Calculated properties

chalcopyrite CdSnAs$_{2}$ by r2SCAN -> V/N 28.4 Å3/atom
Ti$_{2}$W$_{5}$ intermetallic (C2/m) by PET-OMat-S (machine-learned potential) -> arithmetic mean of the Voigt and Reuss shear moduli 76.43 GPa, Hill-averaged Young's modulus 205.7 GPa, polycrystalline Poisson's ratio ν (Hill average) 0.346, isotropic aggregate V$_{P}$ 4.665 km s⁻¹, polycrystalline transverse sound velocity 2.266 km s⁻¹, θ$_{D}$^el 299.7 K
Ag$_{2}$Ga$_{2}$STe$_{3}$ (P1) by HSE06 -> calculated VBM–CBM gap 1.39 eV
GdCuSTe (R-3m), -1% uniaxial strain along [0001] by PET-OMat-S (machine-learned potential) -> V/N 24.1 Å3/atom
1T-HfS$_{2}$, -1% uniaxial strain along [0001] by HSE06+D3 -> calculated VBM–CBM gap 1.93 eV [experiment: unstrained HfS2 (P-3m1): band gap = 1.96 eV]
CoPt intermetallic (P4/nmm) by PBEsol+DMFT -> largest paramagnetic-state d-shell local moment at long times 1.177 Bohr magnetons, maximum equal-time d-shell moment 1.752 Bohr magnetons, m*/m$_{band}$ 2.757
lead manganese chloride (PbMn$_{2}$Cl$_{6}$) (P$\bar{3}$1m) by r2SCAN -> V/N 25.6 Å3/atom
Mn$_{2}$Rh$_{3}$Bi intermetallic (P$\bar{3}$m1) by PET-OMat-S (machine-learned potential) -> c$_{44}$ 37.97 GPa, polycrystalline Poisson's ratio ν (Hill average) 0.383, isotropic aggregate V$_{P}$ 4.260 km s⁻¹, polycrystalline transverse sound velocity 1.856 km s⁻¹, θ$_{D}$^el 248.0 K